1. CdSb2O6 in P-31m: HSE06 with spin-orbit coupling where it matters, over all directions electron effective mass m* 0.28 m_e